First-principles data

1. CsLuSc$_2$Zr$_2$N$_6$ (space group P$\bar{3}$m1), (0001)-oriented surface: DFT (r2SCAN) adsorption energy of H2O by r2SCAN -1.24 eV
2. Li$_2$VS$_2$ (space group P$\bar{3}$m1): r2SCAN+rVV10 bulk modulus 65 GPa